DFT results

Task: estimate the r²SCAN+rVV10 result for BiZrO₄ [P1̄].
Answer: modulus of rigidity 62 GPa and Young's modulus E 164 GPa

Task: estimate the the study of adsorption in BEEF-vdW (on RPBE's structures) result for a (0001)-oriented MgZn2-type YRe₂ surface.
Answer: standard deviation of the oxygen adsorption energy over the BEEF-vdW ensemble 0.21 eV

Q: What does the study of a defect (r²SCAN, along one configuration coordinate) give for substitutional gallium on the niobium site (Ga_{Nb}) in Li₈TaNb₇O₂₄ [R3]?
A: The defect emission linewidth (FWHM) at T = 300 K is 0.86 eV and the Huang–Rhys parameter S of the defect center is 16.3.

Q: What does r2SCAN give for Ti5Al2CN2 [R-3m]?
A: The modulus of rigidity is 131 GPa and the Young's modulus E is 312 GPa.

Q: What does r2SCAN give for a (331)-oriented Dy₂Rh₆B surface [Fm3̄m]?
A: The workfunction is 4.0 eV.

Q: What does HSE06 give for Li2Ba2CeO5 [C2/m]?
A: The E_f is -2.7 eV per atom.

Q: What does r2SCAN give for a neutral vacancy on the nitrogen sublattice (V_{N}) in Mo₃Zn₂N [P4₁32] (N-rich growth conditions)?
A: The formation energy is 1.6 eV.

Q: What does r2SCAN give for CaSn₂O₃ [Pcca]?
A: The high-frequency dielectric constant ε_∞ (r2SCAN) is 3.95.